Formula; Symmetry; Theory; Mean distance from Y to its 14 nearest neighbours [Å]; Mean distance from La to its 14 nearest neighbours [Å]
La2YRh3C6; #5; r2SCAN meta-GGA; 2.939; 2.964